1. reactant complex of the gas-phase reaction Si(CH3)3(NHSi(CH3)3) + Si(OH)(NH2)3 → Si(CH3)3(OSi(NH2)3) + Si(CH3)3(NH2), singlet; second reactant: a molecular model of a silanol on nitride; surface modeled: silicon nitride: PBE0-D3(BJ)//ωB97X-D3(BJ) (remark: not checked against measurements) enthalpy at 298 K relative to the separated reactants -38.4 kJ/mol